Calculated properties

When a neutral Be vacancy in MgBe2As2 (P-3m1) (45-atom cell, from the pure elements) is calculated with PET-OMat-S (machine-learned potential), the formation enthalpy is 1.0 eV.
When a neutral Te-on-Cd antisite (next to 1 S, 1 Se and 2 Te) in Cd4S2SeTe (Pm) (32-atom cell, from the pure elements) is calculated with PBEsol (remark: doubtful), the formation enthalpy is 2.6 eV.
We ran LDA on the point defect Te_As⁰ in a sheet of As2Te3 (arsenic telluride) (30-atom cell, Te-rich) (remark: doubtful: it includes the strain energy of another functional's geometry) and found that its formation enthalpy is 1.2 eV.
When the point defect Vac_C⁰ in CSi9 (#119) (50-atom cell, C-rich) is calculated with r2SCAN (remark: doubtful: it includes the strain energy of another functional's geometry), the formation enthalpy is 0.4 eV.